Q: What does ωB97X-D3(BJ) give for the product-side complex in the gas-phase protolytic ligand exchange Hf(CH$_{3}$O)$_{4}$ + PH$_{3}$ → Hf(CH$_{3}$O)$_{3}$(PH$_{2}$) + CH$_{3}$OH (singlet)?
A: The Hf-O distance (bond that the reaction breaks) is 2.36 Å, the Hf-O Mayer bond order (bond that the reaction breaks) is 0.29, the H-P distance (bond that the reaction breaks) is 3.73 Å, the H-P Mayer bond order (bond that the reaction breaks) is 0.00, the Hf-P distance (bond that the reaction forms) is 2.63 Å and the Hf-P Mayer bond order (bond that the reaction forms) is 0.92.

Q: What does B3LYP-D4/C-PCM give for the transition state in the aqueous cleavage of the Hf-O bond of HfF3-OHf(OH)3 (a cluster model of HfO2) by water (3 further explicit waters, in pure water, hydrolysis; at this point: Hf-O breaks)?
A: The Hf-O distance (bond to the leaving group) is 3.243 Å and the magnitude of the imaginary frequency is 97 cm-1.

Task: estimate the B3LYP-D4/C-PCM result for the first intermediate in the aqueous cleavage of the Hf-O bond of Hf(OH)3-OHf(OH)3 (a cluster model of HfO2) by F⁻ (2 further explicit waters, etchant at 1 mol/L, a path on which the metal first binds the new group; at this point: with the bond whole and a new group other than water on the metal).
Answer: Hf-O distance (bond to the leaving group) 2.025 Å, Hf-F distance (new bond) 2.040 Å and angle between the new bond and the bond to the leaving group 158 degrees

Q: What does ωB97X-D3(BJ) give for the gas-phase reaction Hf(CH3O)3Cp + cyclo[NHSiH2NHSiH2] → Hf(NHSiH2NHSiH2OCH3)(CH3O)2Cp (second reactant: a molecular model of a silazane ring of two Si; surface modeled: silicon nitride) (remark: the new group bends back onto the metal, which a surface may not allow)?
A: The Hf-O distance (broken bond, in the product) is 4.96 Å, the Hf-O Mayer bond order (broken bond, in the product) is 0.00, the Hf-N distance (new bond in the product) is 2.11 Å, the Hf-N Mayer bond order (new bond in the product) is 0.90, the Si-O distance (new bond in the product) is 1.66 Å and the Si-O Mayer bond order (new bond in the product) is 1.11.

Task: estimate the ωB97X-D3(BJ) result for the protonolysis reaction HfF$_{4}$ + CH$_{3}$C(O)OH → Hf(CH$_{3}$C(O)O)F$_{3}$ + HF in the gas phase.
Answer: Hf-O distance (new bond in the first product) 2.16 Å, Hf-O Mayer bond order (new bond in the first product) 1.08, Hirshfeld charge on the Hf in the first product 0.95 e, H-F distance (new bond in the second product) 0.93 Å and H-F Mayer bond order (new bond in the second product) 0.97

Q: What does ωB97X-D3(BJ) give for the gas-phase reaction Hf(CH3O)(MeCp)2(CH3) + Si(O)(OSiH3)2 → Hf(OSi(OCH3)(OSiH3)2)(MeCp)2(CH3) (second reactant: a molecular model of a silanone, which is an Si=O; surface modeled: silica)?
A: The Hf-O distance (reacting bond in the first reactant) is 1.95 Å, the Hf-O Mayer bond order (reacting bond in the first reactant) is 1.03 and the Hirshfeld charge on the Hf in the first reactant is 0.56 e.